Simulation summary

When a free-standing 0.79 nm diameter [2-1-10] nanowire of VSi2 (P6222) (18 atoms per repeat, as V6Si12, 300 K, current along the wire) is calculated with r2SCAN (remark: not checked against measurements; partly reconstructed from the ideal cut; magnetic here, unlike the bulk, perhaps spuriously; functionals differ widely on its moments), the G$_{ball}$ (ΔE$_F$ = -0.2 eV) is 2.46 G₀, the G$_{ball}$ (ΔE$_F$ = -0.1 eV) is 2.56 G₀, the G$_{ball}$ (ΔE$_F$ = +0.1 eV) is 2.14 G₀ and the G$_{ball}$ (ΔE$_F$ = +0.2 eV) is 1.25 G₀.
We ran HSE06 on missing O atom near the interface of amorphous Al$_2$O$_3$ with amorphous In$_3$GaZn$_2$O$_8$ (site in the amorphous Al$_2$O$_3$ film, 5.2 Å off interface 2, CN = 3 (Al)) (remark: one site in one model; one charge is only metastable; the defect moves or rebonds away from this site; a lower structure may be missing; this method missed its lab check; includes rebonding) and found that its ε$_{vert}$(+1→+2) − E$_{VBM}$(a-In$_3$GaZn$_2$O$_8$) is 1.23 eV and its configuration-coordinate difference ΔQ between the +2 and +1 charge states is 13.9 amu^½ Å.
We ran r2SCAN on r2SCAN+rVV10 geometries on a C atom (in C6H6, which has no bond to the surface; bonded to H and 2 C; one of 6 alike) of reacted (benzene)(1,3-cyclohexadiene)ruthenium (split into C6H8Ru (on Mo and O) and C6H6 (with no bond to the surface)) on 0.5 ML O(3-fold hollow)/Mo(110)-(2×1) (adsorption density 0.89 nm⁻²) (remark: other products may be lower; a charge-transfer final state, so the main line may lie higher) and found that its q$_{Bader}$(C) with the core hole (hole charge included) is -1.28 e and its increase in the adsorbate's Bader electron population with the core hole (an overestimate of the charge transfer) is 0.61.
When gaseous TiFCl2⁻ (anion of: dichlorofluorotitanium) is calculated with ωB97M-V//ωB97X-D3(BJ), the multiplicity of the most stable spin state is 3.
We ran transition-state theory on rev-vdW-DF2 on r2SCAN+rVV10 geometries on one CO molecule in phosphosilicate glass with one P to eight Si (modelled as Si32P4O74) (remark: not checked against measurements; the glass is a bond-switching model; uncertain by an order of magnitude or more; a real film may be far more permeable; in some cells what the saddle joins is unconfirmed, or the top is approximate, as no saddle converged) and found that its median log10 gas permeability over 5 cells (mol·m⁻¹·s⁻¹·Pa⁻¹, dilute limit, 25 °C) is -31.7, its median log10 gas permeability over 5 cells (mol·m⁻¹·s⁻¹·Pa⁻¹, dilute limit, 200 °C) is -25.8, its median log10 gas permeability over 5 cells (mol·m⁻¹·s⁻¹·Pa⁻¹, dilute limit, 400 °C) is -22.7 and its median log10 gas permeability over 5 cells (mol·m⁻¹·s⁻¹·Pa⁻¹, dilute limit, 900 °C) is -19.5.
When gaseous Mo(EtCp)(NO) (name: (ethylcyclopentadienyl)(nitrosyl)molybdenum) is calculated with ωB97M-V//ωB97X-D3(BJ), the r.m.s. radius of the attached electron's orbital in the geometry-optimised anion is 2.1 Å.
When an As substitutional on O in quartz (SiO$_2$) (P3$_2$21) (spin state with total moment 1 μB for defect charge +2 and 0 μB for defect charge +1, metastable form of the defect at charge +2) is calculated with HSE06 (remark: the spin is unsure; a lower state was found), the charge-state transition level (+2/+1) referenced to the VBM is 1.01 eV and the charge-state transition level (+2/+1) under the CBM is 6.82 eV.
We ran r2SCAN-D4//ωB97X-D3(BJ) on the gas-phase dissociative electron attachment e⁻ + ZrCl3(NMe2) → ZrCl3⁻ + NMe2 (remark: not checked against measurements; a ground state's spin is unsure) and found that its thermochemical threshold E$_{th}$(0 K) is 2.41 eV.
We ran HSE06+rVV10 on r2SCAN+rVV10 geometries on isolated Cs atom on substrate-free 1H-MoS$_2$ single layer with a through-thickness S divacancy, one S atom missing from each face at the same lateral site (remark: not checked against measurements; assumes that the spin changes freely) and found that its permeation barrier across the sheet, referenced to the landing site is 7.57 eV.
We ran optB86b-vdW on 2L MoS$_2$ (R-type, AbA BcB → AbA CaC sliding) (P = 2 GPa along the layer normal, ABC notation starting at the bottom, uppercase for anion sites) (remark: not checked against measurements; sensitive to the choice of valence shells) and found that its barrier to relative in-plane translation of the layers is 27.33 meV per unit cell, its sliding barrier per area ΔE/A is 3.158 meV Å⁻² and its maximum shear stress along the interlayer sliding path is 872 MPa.
When an isolated pair of neutral Cu and Hf atoms (lowest electronic state found, spin-unrestricted) is calculated with scalar-relativistic ωB97M-V (remark: unlike r2SCAN's), the net number of unpaired electrons at 0.4 Å is 1.
When the gas-phase reaction Al(CH3)ClF → AlF + CH3Cl is calculated with optB88-vdW//PBE0-D3(BJ) (remark: the same calculation in ωB97M-V missed its lab check on main-group barriers; a bond opens before this saddle, over an unknown barrier), the activation enthalpy ΔH‡ at 298 K, one step is 377.4 kJ/mol.
We ran PBE0-D3(BJ) on the gas-phase reaction AlH2(NMe2) → AlH3 + MeN=CH2 (remark: not checked against measurements) and found that its enthalpy of reaction at 298 K is 200.8 kJ/mol and its entropy change of the reaction at 298 K and 1 bar is 155 J/(mol K).
When a Zn atom (bonded to 5 O; 2.60 Å from the defect) at an O vacancy holding two H (charge 0; as two H on metals; the missing O was bonded to 1 In, 1 Ga and 2 Zn; nearest metals Ga at 1.9 Å, Zn at 2.1 Å, Zn at 2.1 Å, In at 2.4 Å and Zn at 3.3 Å) in a-InGaZnO (In:Ga:Zn = 2:1:3) is calculated with r2SCAN (remark: such values missed their lab check; a learned potential made the glass), the ⁶⁷Zn NQCC (C_Q) is 31.5 MHz and the EFG tensor asymmetry is 0.79.
We ran r2SCAN on HSE06 geometries on a Se-vacancy complex ($\mathrm{V_{Si}}$–$\mathrm{Se_{Si}}$) in diamond cubic Si (Fd$\bar{3}$m) (charge 0, spin 1, about C3v symmetry, nucleus: Si with 4 Si at 2.36 to 2.37 Å, 3.99 Å from the atom with the most spin, mean of 6 alike) (remark: the ground state is unsure; the isotropic part lacks core polarization) and found that its isotropic hyperfine interaction with the ²⁹Si nucleus is -13.4 MHz and its anisotropic ²⁹Si hyperfine constant b (A∥ = a + 2b) is -2.02 MHz.
We ran optB88-vdW//rev-vdW-DF2 on the reaction TiCpCl* → TiCl* + (Cp)* on Si-terminated C54-TiSi2(111) (remark: this method puts whole depositions too far uphill; the surface itself rearranges) and found that its energy change of the surface reaction, each species adsorbed on its own is 0.55 eV.
We ran ωB97M-V//ωB97X-D3(BJ) on the TiCl$_2$Br⁺ + Cl dissociation pathway of isolated TiCl$_3$Br⁺ (remark: not checked against measurements) and found that its 0 K dissociation energy is 1.94 eV.
We ran r2SCAN on O at the Σ5 (001) twist grain boundary in fcc Ir (most stable site, one solute atom per 0.74 nm²) and found that its d$_{min}$(O-Ir) at the O solute is 1.99 Å, its net atomic charge of the O solute (Bader) is -0.87 e and its Voronoi volume of the O solute is 14.6 Å³.
We ran transition-state theory on r2SCAN+rVV10 (no better than guessing on published processes) on the initial uptake of dichlorobis(cyclopentadienyl)hafnium with no inhibitor on natively oxidised tungsten (modelled by amorphous WO$_3$ with 4.1 OH per square nanometre) against amorphous SiO$_2$ with 4.1 OH per square nanometre (under 10 Pa of precursor) (remark: this method missed its lab check on sticking probabilities; first steps on ideal surfaces, not a film's selectivity; one patch of a glass that a learned potential made; the limits are for a further step that takes 1 s or no time; the reference surface relaxed to a lower form; the slab has a lower form; this approach missed its lab check on selectivity; uptake on SiO2 may be too low; uptake on oxidised W may be too low) and found that its lower bound on log10 of the oxidized W:SiO$_2$ uptake-rate ratio at 150 °C is -1.4, its lower bound on log10 of the oxidized W:SiO$_2$ uptake-rate ratio at 250 °C is 0.7, its lower bound on log10 of the oxidized W:SiO$_2$ uptake-rate ratio at 350 °C is 0.8, its log10(r$_{ox}$-W/r_SiO$_2$) upper bound (150 °C) is 2.0, its log10(r$_{ox}$-W/r_SiO$_2$) upper bound (250 °C) is 2.7 and its log10(r$_{ox}$-W/r_SiO$_2$) upper bound (350 °C) is 2.6.
We ran r2SCAN+rVV10 on the reaction H* + H* → H2(g) (recombinative desorption) at an adatom and the nearest rest atom (N-H and Al-H) on H-covered AlN(0001)-2×2 with N adatoms (simulation box cross-sectional area: 1.00 nm2) and found that its H-H distance at the transition state (a bond that the reaction forms) is 0.89 Å, its TS bond length of the scissile N-H bond is 1.73 Å, its TS bond length of the scissile Al-H bond is 2.16 Å and its lower bound on the magnitude of the TS imaginary frequency is 495 cm^-1.
When O-doped wurtzite AlN with O on 6.25% of anion sites and charge-compensating vacancies on 2.08% of cation sites (epitaxial (0001) film, in-plane biaxial strain of -1%, Al$_{47}$N$_{45}$O$_3$ supercell) is calculated with PBEsol (remark: the same calculation in r2SCAN+rVV10 missed its lab check), the ε∞ (E ⊥ c) is 4.40 and the ε$_∞$,∥ is 4.63.
When the transition state for C$_6$H$_5$NH$_2$ + Si(CH$_3$)(OSiH$_3$)$_3$ → CH$_4$ + Si(OSiH$_3$)$_3$(NHC$_6$H$_5$) in the gas phase (singlet path; second reactant: a molecular model of a methyl; surface modeled: a low-k organosilicate) is calculated with ωB97X-D3(BJ), the length of the developing silicon–nitrogen bond is 1.86 Å and the BO_Mayer(Si–N) of the forming bond is 0.75.
We ran RPBE ΔSCF on r2SCAN+rVV10 geometries on a C atom (bonded to H and 2 C; one of 3 alike) of intact adsorbed pyridine on clean (111) surface of aluminum (adsorption density 0.91 nm⁻²) (remark: not checked against measurements; a charge-transfer final state, so the main line may lie higher) and found that its core-level C 1s binding-energy shift (relative to C bonded to H and 2 C in gaseous pyridine, 1.39 and 1.39 Å from its heavy neighbours, after adding the adsorbate-free surface's work function) is -1.67 eV.
When gaseous Co(OH)2 (name: dihydroxocobalt) is calculated with B2GP-PLYP-D3(BJ)//ωB97X-D3(BJ) (remark: not checked against measurements), the vertical ionization potential is 9.76 eV and the adiabatic IE is 9.43 eV.